Relaxed structures from a DFT study of a Si vacancy near the interface of HfO2/SiO2 on Si0.75Ge0.25(001) strained to Si

They can include metastable forms and reference structures, such as a clean host or a free molecule. Learned potentials proposed many of the starting structures, and made any amorphous part.

A periodic cell (Ge44H8Hf66O260Si199, net moment 2 μB), relaxed in HSE06:
577
Lattice="10.8885 10.8885 0 -10.8885 10.8885 0 1.0626 -0.3853 38.1647" pbc="T T T"
O -2.558 8.104 0.15
O -8.045 13.601 0.103
O 2.856 13.605 0.099
Si -1.398 9.239 0.22
Si 4.049 14.712 0.237
O -2.578 18.999 0.158
Si -1.412 20.13 0.222
Si 1.975 6.974 0.338
Si 4.051 9.325 0.3
Si -6.818 9.369 0.303
Si 1.597 12.604 0.34
Si -6.85 14.7 0.258
Si 2.004 17.925 0.302
Si 1.593 1.705 0.35
Si -3.674 6.962 0.417
Si -3.686 17.847 0.416
Si -1.73 3.536 0.533
Si -3.408 12.65 0.523
Si 7.514 12.66 0.523
Si -1.77 14.419 0.512
Si 0.247 8.1 1.528
Ge 2.82 10.905 1.548
Si 0.245 18.997 1.513
Ge -5.291 8.163 1.645
Ge -8.07 10.909 1.574
Si -2.368 10.907 1.649
Si 5.683 13.635 1.629
Si 3.066 16.357 1.637
Si 3.036 5.405 1.712
Ge 5.579 8.145 1.65
Si 8.52 10.901 1.673
Si -5.231 13.622 1.656
Ge -2.597 16.245 1.746
Ge 0.078 2.708 1.81
Ge -2.58 5.362 1.751
Ge 0.061 13.624 1.77
Si 4.288 12.233 2.934
Si -1.058 6.737 2.974
Si -9.382 9.487 2.987
Si 1.513 9.497 2.984
Ge -3.849 9.577 2.987
Ge 6.994 9.591 2.979
Si -6.605 12.207 2.983
Ge 1.544 15.088 3
Si -1.089 17.648 2.957
Si -3.968 4.066 3.149
Ge 1.574 4.067 3.138
Si -6.543 6.764 3.095
Si 4.315 6.763 3.12
Si -1.102 1.251 3.219
Si -1.127 12.162 3.183
Si -3.988 14.958 3.15
Si -7.973 8.158 4.346
Ge 2.927 13.606 4.347
Ge -2.532 18.995 4.332
Si -2.537 2.686 4.44
Ge -2.459 8.122 4.354
Si 2.903 8.174 4.378
Si -5.263 10.896 4.389
Si 5.596 10.913 4.383
Si -2.553 13.585 4.434
Si 0.186 16.383 4.439
Si -5.233 5.454 4.519
Si 0.204 5.456 4.469
Si -10.63 10.773 4.53
Si 0.257 10.828 4.476
Si -5.277 16.311 4.529
Ge -7.961 13.401 4.568
Si -6.588 9.487 5.705
Si 1.552 17.744 5.739
Si -1.139 4.043 5.801
Si 4.258 4.039 5.832
Si -3.83 6.806 5.818
Si 1.564 6.828 5.764
Si 7.004 6.795 5.822
Si -1.146 9.507 5.776
Si 4.269 9.533 5.77
Si 9.676 9.469 5.751
Si 1.583 12.249 5.8
Si 6.958 12.245 5.753
Si -3.936 12.259 5.771
Si -1.167 14.976 5.777
Si 4.247 14.984 5.772
Si -9.299 11.927 6.118
Si -5.222 8.197 7.143
Ge -2.533 10.891 7.132
Ge 8.34 10.883 7.131
Si -5.266 13.596 7.143
Ge 5.599 13.607 7.14
Ge 2.897 16.375 7.138
Ge 0.211 19.103 7.145
Si 0.215 2.669 7.206
Si -2.469 5.445 7.18
Ge 2.898 5.453 7.174
Ge 0.182 8.138 7.176
Si 5.641 8.183 7.165
Si 2.955 10.925 7.166
Si 0.207 13.622 7.152
Si -2.479 16.37 7.165
Ge -9.264 9.944 8.19
Si -1.222 1.398 8.544
Ge -3.93 4.147 8.536
Si 4.303 6.811 8.54
Si -6.592 6.859 8.498
Ge 1.56 9.568 8.545
Si -1.152 12.261 8.514
Ge -3.908 14.993 8.526
Si 1.535 15.008 8.53
Si 1.518 4.102 8.565
Si -1.173 6.797 8.599
Si -3.883 9.54 8.55
Si 6.987 9.537 8.551
Ge -6.626 12.27 8.578
Si 4.278 12.263 8.578
Si -1.15 17.729 8.576
Si 0.155 0.051 9.842
Ge -7.942 8.377 9.751
Si 2.929 2.837 9.931
Si -5.295 5.514 9.927
Si 5.624 5.47 9.935
Si -2.534 8.192 9.932
Si 8.357 8.201 9.923
Si -5.174 10.928 9.932
Si 0.14 10.9 9.905
Si 5.675 10.922 9.927
Ge -2.522 13.603 9.937
Si 2.935 13.697 9.884
Si 0.212 16.374 9.92
Si 0.191 5.455 9.957
Ge 2.956 8.174 9.953
Ge 8.304 13.621 9.961
Si 1.529 1.423 11.117
Si 1.543 12.3 11.114
Si -6.526 9.593 11.245
Si 1.567 17.824 11.199
Si -1.21 4.128 11.283
Si 1.55 6.816 11.33
Si 6.981 6.842 11.26
Si -3.923 6.85 11.265
Si -1.204 9.557 11.341
Si 4.364 9.565 11.278
Si 9.708 9.575 11.297
Si -1.18 15.036 11.259
Si 4.288 15.033 11.33
Si 4.302 4.144 11.369
Si 6.969 12.248 11.394
Si -3.878 12.257 11.391
Ge 0.15 2.674 12.541
Ge -7.942 11.019 12.478
Ge 2.948 11.01 12.489
Ge 0.165 13.572 12.523
Si 2.961 16.51 12.618
Si 0.202 19.103 12.635
Ge -2.581 5.497 12.68
Si 2.969 5.561 12.715
Ge -5.228 8.21 12.72
Si 0.195 8.198 12.676
Ge 5.681 8.198 12.734
Si 5.633 13.65 12.748
Ge -2.562 16.383 12.669
Si -2.556 10.881 12.79
Si 8.338 10.885 12.765
Si -5.233 13.638 12.753
Si -9.254 9.617 13.844
Ge 1.562 15.029 13.82
Ge 1.548 4.093 13.875
Si 1.635 9.616 13.861
Si -1.127 12.229 14.043
Si -1.151 17.768 14.037
Si -1.167 6.868 14.061
Si -6.617 12.24 14.053
Si 4.267 12.248 14.053
Si 9.752 12.218 14.053
Si -3.91 15.014 14.139
Si 6.963 15.01 14.143
Si -6.671 6.937 14.159
Si 4.231 6.94 14.187
Ge -3.872 9.54 14.325
Ge 7.035 9.539 14.318
Si 2.623 2.517 15.218
Si -0.001 5.224 15.212
Si 2.625 13.443 15.191
Si 0.016 16.128 15.192
Si 0.537 0.191 15.276
Si -2.203 2.979 15.304
Si -7.646 8.793 15.323
Si 3.254 8.804 15.335
Si 0.544 11.102 15.274
Si -2.186 13.88 15.297
Si -5.067 5.774 15.432
Si 5.844 5.779 15.438
Si -5.849 10.441 15.37
Si 5.055 10.452 15.365
Si -2.656 7.846 15.615
Si 8.255 7.852 15.609
O 1.55 1.392 15.717
O 1.534 12.333 15.684
O -1.103 4.115 15.768
O -1.078 15.013 15.753
O -3.848 6.768 15.867
O 7.073 6.764 15.867
H 0.755 5.832 16.325
H 0.773 16.729 16.308
O 3.05 3.305 16.569
O -2.724 13.114 16.638
O 8.151 13.101 16.645
O 3.035 14.226 16.55
O 0.316 10.295 16.688
O 0.297 21.146 16.68
O 2.474 8.682 16.806
H -5.606 10.865 16.779
H 5.31 10.878 16.771
O 2.468 19.556 16.797
O 5.139 5.411 16.86
O 5.117 16.303 16.857
O -2.008 8.081 17.112
O -1.986 18.974 17.105
Si 1.275 9.394 17.657
Si 1.274 20.27 17.654
Si 2.58 3.398 18.11
Si -3.032 13.614 18.144
Si 7.852 13.618 18.147
Si 2.576 14.288 18.097
O -4.43 14.425 18.059
O 6.461 14.44 18.051
O 1.061 4.002 18.223
O -0.849 5.935 18.165
O 1.059 14.89 18.224
O -0.848 16.822 18.16
Si 5.313 4.654 18.266
Si -1.105 7.522 18.348
O 0.32 8.283 18.341
Si 5.306 15.547 18.263
Si -1.099 18.409 18.349
O 0.331 19.162 18.359
O -1.674 3.494 18.62
O -1.673 14.384 18.623
O -8.23 12.817 18.747
O 2.654 12.809 18.715
O 3.819 4.236 18.768
Si -0.394 4.506 18.798
O -8.927 10.286 18.807
O 1.958 10.281 18.824
O 3.817 15.114 18.767
Si -0.394 15.396 18.798
O -3.407 12.388 19.102
O 7.467 12.401 19.113
O -4.955 5.576 19.442
O 5.944 5.571 19.444
Si -8.838 11.655 19.669
Si 2.054 11.663 19.664
O -1.869 7.768 19.785
O -1.871 18.653 19.783
O 0.544 1.26 20.042
O 0.551 12.163 20.042
O -4.229 10.084 20.126
O 6.651 10.088 20.128
O -0.184 4.723 20.372
Si -3.361 11.443 20.399
Si 7.519 11.446 20.403
O -0.184 15.615 20.372
O -1.77 11.146 20.611
O 9.109 11.146 20.61
Si -4.519 5.193 20.957
O -7.976 11.471 21.016
O 2.922 11.489 21.008
Si -4.517 16.079 20.96
Si -0.512 1.029 21.214
O -3.08 4.537 21.239
Si -0.505 11.921 21.213
O -3.078 15.423 21.246
Si -1.7 7.992 21.384
Hf -4.899 8.802 21.448
Hf 5.988 8.802 21.449
Si -1.7 18.879 21.382
O -5.625 15.057 21.591
O 5.263 15.058 21.59
O -4.524 6.663 21.66
O 6.364 6.662 21.661
O 3.235 5.767 21.831
O -0.542 8.948 21.787
O -3.832 12.107 21.785
O 7.052 12.109 21.791
O 3.236 16.658 21.829
O -0.541 19.835 21.781
Hf -1.19 4.463 21.983
O -6.74 8.235 22.045
O 4.147 8.233 22.043
Hf -1.187 15.353 21.985
O -0.867 2.413 22.055
O -0.863 13.303 22.057
O -1.586 6.575 22.223
O -3.05 8.561 22.196
O 7.839 8.561 22.194
O -1.586 17.464 22.223
O 2.842 3.154 22.329
O 1.551 7.715 22.311
O 2.84 14.046 22.328
O 1.551 18.604 22.31
Si 3.875 4.377 22.354
Si 3.874 15.268 22.352
O 0.145 0.28 22.493
Si 3.01 7.196 22.534
O 0.156 11.172 22.49
Si 3.01 18.086 22.534
O -5.479 10.26 22.732
O 5.41 10.258 22.735
Hf -7.763 11.929 22.926
Hf 3.125 11.932 22.922
O 0.377 4.805 23.308
Hf 0.695 9.242 23.294
O 0.378 15.696 23.31
Hf 0.692 20.129 23.292
O -8.3 9.967 23.441
O 2.592 9.969 23.437
Hf -3.324 6.635 23.484
Hf -3.324 17.523 23.484
Hf -4.317 11.74 23.677
Hf 6.569 11.738 23.681
O -6.009 12.822 23.731
O 4.876 12.821 23.733
O 1.577 1.823 23.877
O 1.58 12.713 23.879
O 3.83 4.606 24.008
O -4.429 5.01 23.987
O 3.83 15.496 24.006
O -4.428 15.898 23.988
Hf -0.461 1.546 24.109
O -2.045 4.866 24.103
Hf -0.458 12.435 24.108
O -2.044 15.755 24.104
O 3.34 7.217 24.206
O -5.017 7.607 24.212
O 5.871 7.606 24.212
O -2.49 12.873 24.16
O 8.397 12.873 24.162
O 3.34 18.105 24.205
Hf 1.834 3.832 24.335
Hf -6.451 9.197 24.286
Hf 4.437 9.198 24.288
Hf 1.836 14.722 24.336
O 0.565 7.831 24.822
O 0.564 18.718 24.821
Hf -0.474 6.034 24.887
O -2.172 7.436 24.942
O -0.251 10.616 24.894
O 10.635 10.615 24.896
Hf -0.474 16.922 24.889
O -2.172 18.325 24.944
O -4.672 10.156 25.048
O 6.215 10.154 25.052
Hf 5.033 5.917 25.154
O -7.182 11.215 25.233
O 3.707 11.213 25.238
Hf -3.399 14.496 25.177
Hf 7.488 14.496 25.177
Hf 5.033 16.805 25.153
O 0.109 3.062 25.419
O 0.108 13.951 25.419
O 1.366 5.484 25.613
O 1.365 16.373 25.615
O -4.323 12.565 25.682
O 6.564 12.565 25.684
Hf -6.36 13.072 25.867
Hf 4.526 13.07 25.869
O 2.705 3.005 26.049
O 2.705 13.895 26.05
O -5.314 14.893 26.094
O 5.574 14.893 26.092
Hf 2.148 7.313 26.172
O -7.187 8.771 26.186
O 3.701 8.77 26.188
Hf 2.148 18.203 26.171
O -4.198 6.262 26.493
O 6.689 6.263 26.495
O 3.743 6.021 26.671
O -2.281 9.76 26.68
O 8.605 9.76 26.682
O 3.744 16.911 26.67
O -1.109 5.992 26.765
O -1.111 16.88 26.766
Hf -2.593 7.573 26.943
Hf 8.294 7.573 26.945
Hf -0.363 10.424 26.95
Hf -4.065 10.638 26.91
Hf 6.822 10.636 26.914
O 1.455 0.768 27.022
O 1.276 9.115 27.038
Hf 10.524 10.424 26.95
O 1.456 11.656 27.023
O 1.275 20.004 27.036
O -2.912 3.746 27.073
Hf -7.872 10.465 27.077
Hf 3.016 10.463 27.08
O -2.912 14.634 27.074
O -0.962 1.451 27.207
O -0.962 12.339 27.206
Hf 0.931 2.705 27.319
Hf 0.931 13.594 27.319
O -6.201 11.783 27.51
O 4.688 11.782 27.512
O -4.387 8.82 27.723
O 6.501 8.818 27.727
Hf -4.384 4.911 28.061
Hf -4.385 15.798 28.062
O 1.932 6.891 28.228
O -0.921 7.922 28.186
O 1.934 17.781 28.228
O -0.921 18.811 28.185
O -3.634 12.02 28.339
O 7.256 12.02 28.34
O -0.509 3.906 28.363
O -0.509 14.794 28.362
O 2.237 3.774 28.481
Hf -2.022 13.378 28.543
Hf 8.867 13.379 28.543
O 2.236 14.663 28.481
O -5.986 14.561 28.635
O 4.903 14.561 28.632
Hf 3.37 5.46 28.656
O -2.869 6.164 28.709
Hf 3.371 16.349 28.654
O -2.87 17.052 28.71
Hf -0.937 5.849 28.908
Hf -0.938 16.737 28.909
O -5.679 6.39 29.007
O 5.208 6.39 29.009
O -8.121 9.706 29.038
O 2.768 9.704 29.043
O -0.271 10.318 29.029
O 10.618 10.318 29.03
Hf 0.824 8.499 29.14
Hf 0.825 19.388 29.139
Hf -5.298 12.76 29.365
Hf 5.59 12.76 29.362
O 0.915 1.859 29.526
O 0.913 12.747 29.525
Hf -5.123 8.327 29.554
Hf 5.763 8.325 29.558
O -3.597 14.341 29.574
O 7.292 14.342 29.573
O -5.488 10.475 29.813
O 5.399 10.473 29.812
O -7.163 12.385 30.061
O 3.726 12.384 30.06
O 0.17 6.922 30.275
O 0.171 17.812 30.274
Hf 2.352 2.959 30.365
O -1.63 12.742 30.43
O 9.259 12.743 30.43
Hf 2.352 13.846 30.363
O 2.885 5.094 30.539
O -3.513 8.205 30.54
O 7.374 8.204 30.542
O 2.889 15.98 30.537
Hf -7.283 10.355 30.688
Hf 3.608 10.353 30.691
Hf -0.002 11.36 30.745
Hf 10.888 11.36 30.746
O -1.349 4.627 30.925
O -1.349 15.516 30.922
O 0.891 9.341 31.048
O 0.896 20.231 31.047
O -6.476 8.471 31.06
O 4.415 8.472 31.07
O -5.037 13.366 31.412
O 5.853 13.362 31.407
Hf -2.964 14.111 31.564
Hf 7.925 14.109 31.563
O 1.943 0.828 31.766
O 1.063 3.667 31.831
O 1.942 11.713 31.762
O 1.063 14.557 31.829
Si -0.307 4.473 32.138
Si -3.177 8.394 32.105
Si 7.712 8.393 32.107
Si -0.307 15.363 32.135
O 3.511 3.374 32.222
O -3.818 4.903 32.25
O 3.511 14.26 32.223
O -3.819 15.793 32.248
Hf 0.269 7.846 32.307
Hf 0.27 18.736 32.306
O 2.397 7.197 32.433
O -1.719 7.831 32.364
O -1.011 10.971 32.442
O 9.879 10.971 32.441
O 2.398 18.085 32.422
O -1.718 18.718 32.361
O -3.423 9.937 32.489
O 7.467 9.936 32.492
Hf 2.516 5.169 32.623
Hf 2.516 16.058 32.619
Si -6.062 13.471 32.681
Si 4.827 13.465 32.674
O 0.352 5.792 32.78
O -3.074 12.579 32.802
O 7.816 12.578 32.802
O 0.352 16.682 32.776
O -4.381 7.573 32.92
O 6.509 7.573 32.923
O -7.676 9.823 32.864
O 3.206 9.819 32.873
O -6.643 11.993 33.045
O 4.245 11.985 33.033
O 4.731 5.937 33.105
Hf -6.833 7.936 33.126
Hf 4.051 7.935 33.14
Si -2.477 11.12 33.094
Si 8.413 11.119 33.095
O 4.734 16.824 33.11
O -1.112 3.563 33.248
Si -8.149 11.344 33.156
Si 2.736 11.342 33.152
O -1.113 14.452 33.245
Si -4.507 5.924 33.257
Si 6.378 5.924 33.255
O -5.471 14.181 34.025
O 5.429 14.166 34.016
O 0.303 8.686 34.105
O 0.294 19.581 34.102
O 1.917 0.76 34.473
O 1.912 11.655 34.465
O 2.445 5.17 34.584
O 2.44 16.069 34.578
O -3.695 5.824 34.667
O -2.624 10.933 34.716
O 8.272 10.932 34.717
O -3.703 16.71 34.668
Si -0.903 3.404 34.907
Si -0.905 14.295 34.904
O 3.429 7.569 35.001
O 3.417 18.477 34.981
O 0.622 13.751 35.248
O 0.62 2.854 35.252
O -1.617 7.431 35.417
O -2.089 13.358 35.438
O 8.799 13.36 35.441
O -1.263 15.769 35.443
O -1.628 18.323 35.413
O 3.482 2.499 35.51
O -1.257 4.877 35.452
Si -0.122 8.102 35.537
O 3.488 13.387 35.497
Si 5.113 13.642 35.542
Si -0.134 18.998 35.533
Si 1.952 1.922 35.611
Si -2.398 6.032 35.633
Si 2.449 6.408 35.619
Si 1.954 12.819 35.601
Si -5.783 13.65 35.552
Si -2.405 16.922 35.629
Si 2.442 17.316 35.601
Si -3.084 12.102 35.728
Si 7.814 12.097 35.735
O -4.693 12.43 35.668
O 6.202 12.421 35.676
O 0.946 6.947 35.893
O 0.937 17.844 35.885
O -0.062 9.168 36.792
O -5.454 14.626 36.819
O 5.442 14.629 36.798
O -0.081 20.06 36.792
O 1.857 1.219 37.066
O 2.829 5.809 37.088
O -3.022 5.963 37.128
O 1.865 12.115 37.054
O 2.844 16.738 37.069
O -3.027 16.852 37.125
H 5.738 9.491 37.233
O -2.789 11.638 37.236
O 8.129 11.636 37.241
H -5.113 9.568 37.262
H -0.159 3.573 37.38
H -0.231 14.468 37.352
O 4.02 7.806 38.043
O -6.864 7.884 37.994
